Calculated properties

Within r2SCAN+U shifted to the HSE06 gap, triclinic BaCo2O14P4 (P-1) is found to have a RI at 589 nm (vibration direction 46° from b) of 1.80, a refractive index at 589 nm at 36° to the c axis of 1.87 and a real part of the refractive index at 589 nm with the electric field 31° off the a axis of 1.91.
trigonal Mo2O8ScTl (P-3m1) was studied in r2SCAN shifted to the HSE06 gap, where its index of refraction at 589 nm for light polarized perpendicular to the c-axis equals 1.98 and its refractive index for 589 nm light polarised parallel to the c-axis equals 2.01.
orthorhombic Ag4BrClF2 (Pmmn) was studied in r2SCAN shifted to the HSE06 gap, where its index of refraction along a at a wavelength of 589 nm equals 2.13, its refractive index along the b axis at 589 nm equals 2.05 and its refractive index for 589 nm light polarised parallel to the c-axis equals 2.17.
hexagonal ordered W0.75Mo0.25SeS (P-6m2) was studied in r2SCAN+rVV10 shifted to the HSE06 gap, where its index of refraction at 589 nm for light polarized perpendicular to the c-axis equals 4.67 and its refractive index for 589 nm light polarised parallel to the c-axis equals 3.26.